DFT results

Calculations on ordered Hg0.25Mg0.75S0.5Se0.5 [P3m1] ((11-20) plane strained biaxially by -3%) with DFT-PBEsol yield a computed bandgap energy of 0.99 eV.

Calculations on RuNbO4 [I-4m2] with DFT (r2SCAN) (remark: doubtful: it includes the strain energy of another functional's geometry) yield an E_f of -1.87 eV per atom.

With LAK, we obtain for bcc Fe [Im-3m] (+1.2% uniaxial strain along [001]) a net spin moment of 2.59 μB/atom. As measured, unstrained Fe (bcc, Im-3m) has a saturation moment per atom of 2.2 μB (0 K).

Calculations on ordered In0.25Ga0.75P [R3m] with PET-OMAD-S (machine-learned potential) yield a volume per atom of 21.4 A^3/atom.

Calculations on TaVCo [Amm2] with DFT-PBE yield a lattice parameter along the a axis of 8.053 Å, a length of lattice vector b of 4.930 Å and a length of lattice vector c of 8.375 Å.

Calculations on zinc-blende cadmium monosulfide [F-43m] with PBE+D3(BJ) yield a computed bandgap energy of 1.12 eV. Measurements on it find a band gap of 2.4 eV (sphalerite).

With DFT-PBE, we obtain for HfNbO4 [P-4m2] (under 6 GPa) a volume per atom of 10.6 A^3/atom.

With DFT (r2SCAN), we obtain for hexagonal Ni2In [P6_3/mmc] (remark: doubtful) a density of electronic states g(E) within roughly 0.2 eV on either side of the Fermi level of 0.589 states/eV per atom.

Calculations on wurtzite Si0.5Ge0.5 with AM05 yield a computed bandgap energy of 0.42 eV. When Si0.5Ge0.5 (alloy, amorphous) is measured, the optical gap is 1.45 eV (film, hydrogenated a-Si,Ge:H, about 50 at.% Ge, glow discharge, Tauc plot).

With DFT-PBEsol, we obtain for Bi2WO6 [Aea2] (remark: doubtful) a CBM effective mass of 1.34 mₑ.

Calculations on ordered Zn0.5Cd0.5SnO3 [R3] with DFT-PBE yield a CBM effective mass of 0.16 mₑ.

With hybrid DFT (HSE06), we obtain for a sheet of zirconium(IV) selenide an electron affinity χ of 4.95 eV.